{"formula": "trigonal LaCoIrO6", "sg": "#149", "xc": "r2SCAN+U", "electron band mass [m0]": 8.00}
{"formula": "MgV6O5F19", "sg": "P1", "xc": "r2SCAN+U+rVV10", "electron band mass [m0]": 30.00}
{"formula": "orthorhombic KAg2F3", "sg": "#36", "xc": "r2SCAN", "electron band mass [m0]": 0.57}
{"formula": "orthorhombic In2Te2S", "sg": "#44", "xc": "r2SCAN+rVV10", "electron band mass [m0]": 0.16}
{"formula": "orthorhombic NaY(CN2)2", "sg": "#60", "xc": "r2SCAN", "electron band mass [m0]": 1.70}
{"formula": "triclinic PtSBr2", "sg": "#2", "xc": "r2SCAN+rVV10", "electron band mass [m0]": 0.73}
{"formula": "orthorhombic Fe3O2F4", "sg": "#65", "xc": "r2SCAN+U", "electron band mass [m0]": 20.00}
{"formula": "triclinic (C4H4N2)(C2I2F4)", "sg": "#2", "xc": "r2SCAN+rVV10", "electron band mass [m0]": 11.00}
{"formula": "LiSrAsS3", "sg": "P21/c", "xc": "r2SCAN", "electron band mass [m0]": 0.47}
{"formula": "hexagonal Tl3Cr2Cl9", "sg": "#194", "xc": "r2SCAN+U+rVV10", "electron band mass [m0]": 4.50}
{"formula": "orthorhombic CaGe2S4", "sg": "#62", "xc": "r2SCAN", "electron band mass [m0]": 0.73}
{"formula": "trigonal cadmium hexacyanoruthenate(II)", "sg": "#162", "xc": "r2SCAN", "electron band mass [m0]": 0.85}
{"formula": "trigonal cadmium fluorosulfate", "sg": "#147", "xc": "r2SCAN+rVV10", "electron band mass [m0]": 0.69}
{"formula": "monoclinic RbBaInP2", "sg": "#12", "xc": "r2SCAN+rVV10", "electron band mass [m0]": 0.24}
{"formula": "NaPdCl4", "sg": "P21/c", "xc": "r2SCAN+rVV10", "electron band mass [m0]": 23.00}
{"formula": "C7H9Cl4Hg2NO", "sg": "P-1", "xc": "r2SCAN+rVV10", "electron band mass [m0]": 1.20}
{"formula": "orthorhombic RbTl2VCl5", "sg": "#71", "xc": "r2SCAN+U+rVV10", "electron band mass [m0]": 1.90}
{"formula": "orthorhombic CsLi2Br3", "sg": "#60", "xc": "r2SCAN+rVV10", "electron band mass [m0]": 0.37}
{"formula": "BiSnO2F", "sg": "P21/m", "xc": "r2SCAN", "electron band mass [m0]": 0.68}
{"formula": "monoclinic CaIn2Si2O8", "sg": "#14", "xc": "r2SCAN", "electron band mass [m0]": 0.47}
{"formula": "cubic Ba2HfZrS6", "sg": "#225", "xc": "r2SCAN+rVV10", "electron band mass [m0]": 0.29}
{"formula": "monoclinic Pb8O5(PO4)2", "sg": "#12", "xc": "r2SCAN+rVV10", "electron band mass [m0]": 0.37}
{"formula": "orthorhombic Dy3GaS6", "sg": "#36", "xc": "r2SCAN", "electron band mass [m0]": 0.82}
{"formula": "BaEu2ZnO5", "sg": "Pnma", "xc": "r2SCAN", "electron band mass [m0]": 10.00}